{"compound": "Ir4Ru5", "space_group": "I4/mmm", "method": "HSE06", "DOS near E_F (about ±0.2 eV) [states/eV per atom]": 0.738}